First-principles data

We ran r2SCAN on Ti₄RuFe₃ in I4/mmm (I4/mmm ordering, 50% unlike pairs) and found that its cell volume per atom is 13.2 Å^3/atom. We ran PET-MAD-S 1.6 (machine-learned potential) on AuPbSeF in P4/nmm (remark: without LO-TO splitting) and found that its highest optical phonon frequency at Γ is 245 cm-1. We ran GLLB-SC on delafossite copper gallium oxide in R-3m (remark: doubtful) and found that its hole effective mass (harmonic mean over directions) is 2.629 m₀. When an ultrathin sheet of Nb₂S₃Te (uniaxial ε = +0.8% along the shortest lattice translation) is calculated with r2SCAN, the a is 3.465 Å, the b-axis length is 5.936 Å, the mean nearest-neighbour (NN) spacing is 2.526 Å, the out-of-plane distance between the outermost atoms is 3.488 Å, the shortest S–neighbor distance in the first coordination shell is 2.458 Å and the longest center-to-vertex distance in the S coordination polyhedron is 2.491 Å. We ran PBE0@PBE on SrCaZr₂O₆ in I-42m and found that its calculated electronic band gap is 6.40 eV. When Yb2O2Te in P-3m1 (at 3 GPa) is calculated with r2SCAN (remark: 4f levels left out), the calculated direct gap Eg,dir is 0.806 eV. We ran MS-PBEl on Ni₂Cu₄Al₉ in P-3m1 (at a pressure of 20 GPa) and found that its near-Fermi-level density of states (DOS, window half-width ≈ 0.4 eV) is 0.206 states/eV per atom. When Ge₂AlTaO₆ in R-3 is calculated with r2SCAN+rVV10, the cell volume per atom is 13.8 Å^3/atom. We ran r2SCAN+D4 on C₆H₈F₄Hg₂N₂ in P-1 (remark: without LO-TO splitting) and found that its highest optical phonon frequency at Γ is 3217 cm-1. When Sr₂Mn₃Bi₂O₂ in I4/mmm (FM state) is calculated with r2SCAN, the net spin moment is 1.39 μB per atom. When TiPt₈ in I4/mmm (-1% uniaxial deformation along [110]) is calculated with GFN1-xTB (tight binding), the ΔE vs. the undeformed cell is 0.356 meV/atom and the applied uniaxial stress (σ > 0 for tension) is -0.715 GPa. We ran r2SCAN+rVV10 on Cr₆InSi in Pm-3 ((001) in-plane biaxial strain of -2%) and found that its near-Fermi-level density of states (DOS, window half-width ≈ 0.2 eV) is 0.581 states/eV per atom. When Ga7AlTe2Se6 in P3m1 is calculated with r2SCAN+D3(BJ), the cell volume per atom is 25.9 Å^3/atom. We ran PBEsol on PtPdHgIn in Pmmm and found that its formation energy from the elements is -0.32 eV atom⁻¹. When TaNi₂B₄ in Immm (at a pressure of 4.5 GPa) is calculated with SOGGA, the cell volume per atom is 8.3 Å^3/atom. When ScIr2Cd in Fm-3m is calculated with HSE06, the calculated electronic band gap is 0.00 eV.